First-principles data

Task: estimate the rVV10 result for Ni₃Se₄O₂ (R3, #146).
Answer: bulk modulus 79 GPa